Simulation summary

According to PET-MAD-S 1.6 (machine-learned potential), Sb-site Si in AgLaSb (P63/mmc) (1 in 12) has an energy of substitution of 0.83 eV. According to SevenNet-l3i5 (machine-learned potential), Se-site Te in 2H-niobium(IV) selenide (1 in 16) (remark: doubtful: it includes the strain energy of another functional's geometry) has an energy of substitution of 0.63 eV. According to PBEsol, Au-site Pd in AuFeSb4 (P21/c) (1 in 4) has an energy of substitution of -0.56 eV. According to PBEsol, C substituting for O (site 2 of 2) in MgSiO3 post-perovskite (Cmcm) (1 in 36) has an energy of substitution of 8.23 eV. According to r2SCAN+D3(BJ), S-site Br (site 1 of 6) in Zn4S3Se (Cm) (1 in 12) (remark: doubtful: it includes the strain energy of another functional's geometry) has an energy of substitution of 2.37 eV. According to optB88-vdW, Zn substituting for In (4-fold site) in CaIn5O8 (F-43m) (1 in 20) (remark: doubtful: it includes the strain energy of another functional's geometry) has an energy of substitution of -0.58 eV. At the HSE06+D3(BJ) level, Sn-site Bi (site 1 of 2) in Sn3Ta2Se10 (P-1) (1 in 6) shows an energy of substitution of 0.83 eV. At the MS-B86bl level, Hg substituting for Zn in Ba2ZnBi2 (C2/c) (1 in 6) (remark: doubtful: it includes the strain energy of another functional's geometry) shows an energy of substitution of 0.03 eV.